Calculated properties

Formula  Space group  Case  Theory  Remark  Result
Al₃Co₂Ni  P3̄m1  -  DFT-PBE  -  electronic density of states near the Fermi level (within about 0.4 eV) 0.510 states/eV per atom; spin polarization P close to the Fermi level 9.08 %; largest local magnetic moment (spin contribution) 0.524 μ_B; intraband plasma frequency ω_p (E ∥ ab) 5.085 eV; direction-averaged ρλ 11.65 10⁻¹⁶ Ω m²; product of resistivity and electron mean free path in the ab plane 11.76 10⁻¹⁶ Ω m²
C₃GeSi₂  P3m1  neutral germanium vacancy defect (Vac_Ge), 24-atom cell  r2SCAN+D3(BJ)  doubtful: the moment doesn't fit the electron count, so bands are partly filled on this k-mesh  total magnetic moment per cell 0.875 μ_B; largest local magnetic moment (spin contribution) 0.239 μ_B
Ta3Nb2N5  Amm2  -  LAK  -  electronic density of states near the Fermi level (within about 0.4 eV) 0.044 states/eV per atom
SiTi  -  slab cut parallel to the (100) plane, about 10 Å thick, with Al for the outermost Si  DFT-PBEsol  -  electronic density of states near the Fermi level (within about 0.2 eV) 0.682 states/eV per atom
rhombohedral Bi  R-3m  (11-20) surface, 13.6 Å film  DFT-PBEsol  -  average nearest-neighbor distance 3.030 Å; distance between the top and bottom atomic planes of the slab 11.10 Å; minimum interatomic distance 3.024 Å
Heusler MnNi₂Sn  Fm3̄m  (110) surface plane, 4.2 Å film  DFT-PBE  -  vacuum work function 4.18 eV
O₂Si  I4₁/amd  neutral silicon vacancy defect (Vac_Si), 30-atom cell  DFT-PBEsol  -  average outward breathing displacement of the defect's nearest neighbours 0.142 Å; largest atomic shift in the host crystal 0.312 Å
Cd4TeSSe2  Cm  -  MACE-MPA-0+D3(BJ) (machine-learned potential)  -  compression modulus 44 GPa
Se₃TeW₂  Pmn2₁  -  PET-OMat-S+D3(BJ) (machine-learned potential)  -  G_VRH 33.85 GPa; E_Hill 83.66 GPa
B₂Nb₂O₇S  Cm  -  DFT-PBEsol  -  mass density 4.865 g/cm³; average nearest-neighbor distance 1.599 Å; unit cell dimension a 8.623 Å; unit-cell edge length b 6.259 Å; c-axis length 5.602 Å; lattice angle β of the conventional cell 127.5 deg
orthorhombic GeN₂Zn  -  (100) surface plane, 5.5 Å film  DFT-PBEsol  -  average nearest-neighbor distance 1.803 Å; distance between the top and bottom atomic planes of the slab 3.867 Å; minimum interatomic distance 1.764 Å
N₂NbTi  I4₁/amd  -  DFT-PBEsol  -  unit cell dimension a 4.300 Å; c-axis length 8.594 Å; mass density 7.056 g/cm³; average nearest-neighbor distance 2.117 Å; minimum interatomic distance 2.106 Å
Al₄CuRu  P4/nmm  (100) surface plane, 6.2 Å film  DFT-PBE  -  average nearest-neighbor distance 2.482 Å; distance between the top and bottom atomic planes of the slab 4.304 Å; minimum interatomic distance 2.464 Å
In2Ga2AlP5  Cm  (010) surface, 6.0 Å film  DFT-PBEsol  -  electron affinity 4.93 eV
Ba₃N  P6₃/mcm  -  AM05  -  electronic density of states near the Fermi level (within about 0.4 eV) 0.866 states/eV per atom
gamma-O₇Si₂Y₂  P2₁/c  (010) surface plane, 16.2 Å film  HSE06@PBE  -  calculated bandgap 5.97 eV